Simulation summary

[Ag(H2O)5]⁺(aq), trig. bipyramidal, 2S + 1 = 1
functional: ωB97M-V/SMD//B3LYP-D4 with no outer waters
remark: a structure keeps a stray imaginary mode
q_IAO(Ag): 0.76 e
mean IAO partial charge on the H₂O ligands: 0.05 e
most positive H atomic charge (IAO): 0.422 e

amorphous ternary oxide containing indium and zinc in a mole ratio of 1 to 3, Zn atom (bonded to 4 O; 2.76 Å from the defect) at an O vacancy (charge +2; the missing O was bonded to 2 In and 1 Zn; nearest metals In at 2.3 Å, Zn at 2.3 Å, In at 2.7 Å, Zn at 2.8 Å and Zn at 2.9 Å)
functional: DFT (r2SCAN)
remark: not checked against measurements; a learned potential made the glass; without the cell's charged background, about 0.2 eV higher per unit of positive charge; with the core hole its sign may differ
Zn 1s BE shift (initial state only) vs. mean Zn BE of the defect-free film: -0.20 eV
initial-state ΔBE(Zn 1s) vs. the same atom without the defect: 0.12 eV

Re on Hf's site beside a vacancy of S in free-standing monolayer 1T-HfS2
functional: rev-vdW-DF2
remark: not checked against measurements
pair binding energy (positive if bound) for neutral pair from neutral constituents: 0.85 eV

gas-phase ion-pair formation e⁻ + SiCpF3 → SiF3⁻ + Cp⁺ + e⁻
functional: r2SCAN-D4//ωB97X-D3(BJ)
remark: not checked against measurements
thermochemical onset at 0 K: 9.26 eV